| crystal | space group | theory | remark | result |
|---|---|---|---|---|
| pyrite-type MgTe$_{2}$ | - | HSE06+SOC | - | undoped electrical conductivity over relaxation time at 900 K 0.00026 ×10¹⁸ per Ω m s |
| FeAs2 | Pnnm | r2SCAN+SOC | The undoped crystal's own electrons and holes change the coefficient by 10 μV/K or more up to 10¹⁹ per cm³ at 600 K and up to 10²⁰ at 900 K, and the second set's often at heavier doping and lower temperature too. Those values, of which some even have their sign reversed, hang on the gap, and on giving electrons and holes the same relaxation time. r2SCAN usually makes a gap too narrow. HSE06 gives these bands a gap of 1.29 eV | a-axis electrical conductivity per relaxation time σ/τ of the undoped material at room temperature 0.00055 ×10¹⁸ per Ω m s; a-axis electrical conductivity per relaxation time σ/τ of the undoped material at 600 K 0.19 ×10¹⁸ per Ω m s; a-axis electrical conductivity per relaxation time σ/τ of the undoped material at 900 K 1.6 ×10¹⁸ per Ω m s; undoped conductivity σ along lattice vector b divided by scattering time τ at room temperature 0.00023 ×10¹⁸ per Ω m s; undoped conductivity σ along lattice vector b divided by scattering time τ at 600 K 0.094 ×10¹⁸ per Ω m s; undoped conductivity σ along lattice vector b divided by scattering time τ at 900 K 0.89 ×10¹⁸ per Ω m s |
| LuAl$_{3}$C$_{3}$ | P6$_{3}$/mmc | r2SCAN+SOC | The undoped crystal's own electrons and holes change the coefficient by 10 μV/K or more up to 10¹⁹ per cm³ at 600 K and up to 10²⁰ at 900 K, and the second set's often at heavier doping and lower temperature too. Those values, of which some even have their sign reversed, hang on the gap, and on giving electrons and holes the same relaxation time. r2SCAN usually makes a gap too narrow. HSE06 gives these bands a gap of 0.70 eV | undoped electrical conductivity over relaxation time at room temperature 0.011 ×10¹⁸ per Ω m s; undoped electrical conductivity over relaxation time at 600 K 0.43 ×10¹⁸ per Ω m s; undoped electrical conductivity over relaxation time at 900 K 1.9 ×10¹⁸ per Ω m s |
| CdZnSe$_{2}$ | P3m1 | HSE06+SOC | - | undoped electrical conductivity over relaxation time at 900 K 0.00016 ×10¹⁸ per Ω m s |
| BaCaMgAsP | Cmc2$_{1}$ | HSE06+SOC | - | a-axis electrical conductivity per relaxation time σ/τ of the undoped material at 600 K 2.1e-05 ×10¹⁸ per Ω m s; a-axis electrical conductivity per relaxation time σ/τ of the undoped material at 900 K 0.0027 ×10¹⁸ per Ω m s; undoped conductivity σ along lattice vector b divided by scattering time τ at 600 K 4.8e-06 ×10¹⁸ per Ω m s; undoped conductivity σ along lattice vector b divided by scattering time τ at 900 K 0.00053 ×10¹⁸ per Ω m s; undoped conductivity σ along lattice vector c divided by scattering time τ at 600 K 1.6e-05 ×10¹⁸ per Ω m s; undoped conductivity σ along lattice vector c divided by scattering time τ at 900 K 0.0020 ×10¹⁸ per Ω m s |
| Ag$_{2}$BiO$_{3}$ | Pnn2 | r2SCAN+SOC | The undoped crystal's own electrons and holes change the coefficient by 10 μV/K or more up to 10¹⁹ per cm³ at 900 K, and the second set's often at heavier doping and lower temperature too. Those values hang on the gap, and on giving electrons and holes the same relaxation time. r2SCAN usually makes a gap too narrow. HSE06 gives these bands a gap of 1.50 eV | a-axis electrical conductivity per relaxation time σ/τ of the undoped material at 600 K 0.00063 ×10¹⁸ per Ω m s; a-axis electrical conductivity per relaxation time σ/τ of the undoped material at 900 K 0.021 ×10¹⁸ per Ω m s; undoped conductivity σ along lattice vector b divided by scattering time τ at 600 K 0.0013 ×10¹⁸ per Ω m s; undoped conductivity σ along lattice vector b divided by scattering time τ at 900 K 0.041 ×10¹⁸ per Ω m s; undoped conductivity σ along lattice vector c divided by scattering time τ at 600 K 0.00094 ×10¹⁸ per Ω m s; undoped conductivity σ along lattice vector c divided by scattering time τ at 900 K 0.028 ×10¹⁸ per Ω m s |
| C$_{7}$H$_{6}$CuIN$_{4}$ | C2 | r2SCAN+SOC | The undoped crystal's own electrons and holes change the coefficient by 10 μV/K or more up to 10¹⁸ per cm³ at 900 K, and the second set's often at heavier doping and lower temperature too. Those values hang on the gap, and on giving electrons and holes the same relaxation time. r2SCAN usually makes a gap too narrow. HSE06 gives these bands a gap of 2.79 eV; The holes are so heavy that they may hop rather than move in bands, which the calculation assumes | σ/τ in the direction of maximum conductivity at zero doping and T = 900 K 0.00047 ×10¹⁸ per Ω m s; electrical conductivity divided by relaxation time (undoped, second-best conducting axis, 900 K) 0.00021 ×10¹⁸ per Ω m s; undoped σ/τ along the least conducting axis at 900 K 8.8e-06 ×10¹⁸ per Ω m s |
| InAsTe$_{3}$ | P2$_{1}$/m | r2SCAN+SOC | The undoped crystal's own electrons and holes change the coefficient by 10 μV/K or more up to 10²⁰ per cm³ at 300 K, up to 10²¹ at 600 K and up to 10²¹ at 900 K, and the second set's often at heavier doping and lower temperature too. Those values, of which some even have their sign reversed, hang on the overlap, and on giving electrons and holes the same relaxation time. r2SCAN can close a real gap. HSE06 gives these bands a gap of 0.09 eV | undoped electrical conductivity over relaxation time at room temperature 4.1 ×10¹⁸ per Ω m s; undoped electrical conductivity over relaxation time at 600 K 8.1 ×10¹⁸ per Ω m s; undoped electrical conductivity over relaxation time at 900 K 14 ×10¹⁸ per Ω m s |
| NaGe3P3 | Pmc21 | HSE06+SOC | - | a-axis electrical conductivity per relaxation time σ/τ of the undoped material at 900 K 0.00011 ×10¹⁸ per Ω m s; undoped conductivity σ along lattice vector b divided by scattering time τ at 900 K 7.3e-05 ×10¹⁸ per Ω m s; undoped conductivity σ along lattice vector c divided by scattering time τ at 900 K 0.00012 ×10¹⁸ per Ω m s |
| YbMgGa$_{4}$ | P$\bar{6}$m2 | r2SCAN+SOC | The undoped crystal's own electrons and holes change the coefficient by 10 μV/K or more up to 10²¹ per cm³ at 300 K, up to 10²¹ at 600 K and up to 10²¹ at 900 K, and the second set's often at heavier doping and lower temperature too. Those values, of which some even have their sign reversed, hang on the overlap, and on giving electrons and holes the same relaxation time. r2SCAN can close a real gap. HSE06 gives these bands no gap | undoped electrical conductivity over relaxation time at room temperature 150 ×10¹⁸ per Ω m s; undoped electrical conductivity over relaxation time at 600 K 170 ×10¹⁸ per Ω m s; undoped electrical conductivity over relaxation time at 900 K 210 ×10¹⁸ per Ω m s |
| BiScSe$_{3}$ | P2$_{1}$/m | HSE06+SOC | - | σ/τ in the direction of maximum conductivity at zero doping and T = 600 K 0.0024 ×10¹⁸ per Ω m s; σ/τ in the direction of maximum conductivity at zero doping and T = 900 K 0.057 ×10¹⁸ per Ω m s; electrical conductivity divided by relaxation time (undoped, second-best conducting axis, 600 K) 0.0015 ×10¹⁸ per Ω m s; electrical conductivity divided by relaxation time (undoped, second-best conducting axis, 900 K) 0.039 ×10¹⁸ per Ω m s; undoped σ/τ along the least conducting axis at 600 K 0.00057 ×10¹⁸ per Ω m s; undoped σ/τ along the least conducting axis at 900 K 0.016 ×10¹⁸ per Ω m s |
| Pt$_{5}$AlP | P4/mmm | r2SCAN+SOC | The undoped crystal's own electrons and holes change the coefficient by 10 μV/K or more up to 10²⁰ per cm³ at 300 K, up to 10²¹ at 600 K and up to 10²¹ at 900 K, and the second set's often at heavier doping and lower temperature too. Those values, of which some even have their sign reversed, hang on the overlap, and on giving electrons and holes the same relaxation time. r2SCAN can close a real gap. HSE06 gives these bands no gap | undoped electrical conductivity over relaxation time at room temperature 170 ×10¹⁸ per Ω m s; undoped electrical conductivity over relaxation time at 600 K 170 ×10¹⁸ per Ω m s; undoped electrical conductivity over relaxation time at 900 K 180 ×10¹⁸ per Ω m s |
| Cu$_{2}$ZnGeSe$_{2}$S$_{2}$ | Pmn2$_{1}$ | HSE06+SOC | - | undoped electrical conductivity over relaxation time at 900 K 0.00053 ×10¹⁸ per Ω m s |
| Ca$_{4}$P$_{2}$O | I4/mmm | r2SCAN+SOC | - | undoped electrical conductivity over relaxation time at 900 K 0.00027 ×10¹⁸ per Ω m s |
| Ti3Ni4Bi2Sb2 | I-42m | HSE06+SOC | - | a-axis electrical conductivity per relaxation time σ/τ of the undoped material at room temperature 1.6e-05 ×10¹⁸ per Ω m s; a-axis electrical conductivity per relaxation time σ/τ of the undoped material at 600 K 0.021 ×10¹⁸ per Ω m s; a-axis electrical conductivity per relaxation time σ/τ of the undoped material at 900 K 0.29 ×10¹⁸ per Ω m s; undoped conductivity σ along lattice vector c divided by scattering time τ at room temperature 1.5e-05 ×10¹⁸ per Ω m s; undoped conductivity σ along lattice vector c divided by scattering time τ at 600 K 0.017 ×10¹⁸ per Ω m s; undoped conductivity σ along lattice vector c divided by scattering time τ at 900 K 0.24 ×10¹⁸ per Ω m s |
| Cd$_{3}$Se$_{2}$S | Cc | HSE06+SOC | - | undoped electrical conductivity over relaxation time at 900 K 0.00025 ×10¹⁸ per Ω m s |
| MgCd3Te4 | I-42m | r2SCAN+SOC | - | a-axis electrical conductivity per relaxation time σ/τ of the undoped material at 900 K 0.00067 ×10¹⁸ per Ω m s; undoped conductivity σ along lattice vector c divided by scattering time τ at 900 K 0.00065 ×10¹⁸ per Ω m s |
| Ba2ZnBiP | P21/m | HSE06+SOC | - | undoped electrical conductivity over relaxation time at 600 K 0.015 ×10¹⁸ per Ω m s; undoped electrical conductivity over relaxation time at 900 K 0.21 ×10¹⁸ per Ω m s |
| Al$_{2}$GeS | I$\bar{4}$2d | r2SCAN+SOC | - | a-axis electrical conductivity per relaxation time σ/τ of the undoped material at 900 K 0.0015 ×10¹⁸ per Ω m s; undoped conductivity σ along lattice vector c divided by scattering time τ at 900 K 0.0017 ×10¹⁸ per Ω m s |
| Ge$_{2}$S$_{3}$ | Pnma | r2SCAN+SOC | The undoped crystal's own electrons and holes change the coefficient by 10 μV/K or more up to 10¹⁹ per cm³ at 600 K and up to 10¹⁹ at 900 K, and the second set's often at heavier doping and lower temperature too. Those values, of which some even have their sign reversed, hang on the gap, and on giving electrons and holes the same relaxation time. r2SCAN usually makes a gap too narrow. HSE06 gives these bands a gap of 0.99 eV | undoped electrical conductivity over relaxation time at room temperature 0.00011 ×10¹⁸ per Ω m s; undoped electrical conductivity over relaxation time at 600 K 0.058 ×10¹⁸ per Ω m s; undoped electrical conductivity over relaxation time at 900 K 0.57 ×10¹⁸ per Ω m s |
| AgCdAlTe3 | Cm | HSE06+SOC | - | undoped electrical conductivity over relaxation time at 600 K 2.3e-05 ×10¹⁸ per Ω m s; undoped electrical conductivity over relaxation time at 900 K 0.0024 ×10¹⁸ per Ω m s |
| BaSi | Cmcm | HSE06+SOC | - | undoped electrical conductivity over relaxation time at room temperature 62 ×10¹⁸ per Ω m s; undoped electrical conductivity over relaxation time at 600 K 64 ×10¹⁸ per Ω m s; undoped electrical conductivity over relaxation time at 900 K 69 ×10¹⁸ per Ω m s |
| IrP$_{2}$ | P2$_{1}$/c | r2SCAN+SOC | The undoped crystal's own electrons and holes change the coefficient by 10 μV/K or more up to 10¹⁹ per cm³ at 900 K, and the second set's often at heavier doping and lower temperature too. Those values hang on the gap, and on giving electrons and holes the same relaxation time. r2SCAN usually makes a gap too narrow. HSE06 gives these bands a gap of 1.17 eV | undoped electrical conductivity over relaxation time at 600 K 0.0049 ×10¹⁸ per Ω m s; undoped electrical conductivity over relaxation time at 900 K 0.10 ×10¹⁸ per Ω m s |
| BiInSe$_{2}$ | R3m | HSE06+SOC | - | undoped electrical conductivity over relaxation time at room temperature 0.049 ×10¹⁸ per Ω m s; undoped electrical conductivity over relaxation time at 600 K 0.70 ×10¹⁸ per Ω m s; undoped electrical conductivity over relaxation time at 900 K 2.5 ×10¹⁸ per Ω m s |